First-principles data

According to DFT-r2SCAN, Cu4MgO3 in P-1 has a net moment of 0.0 μB per atom.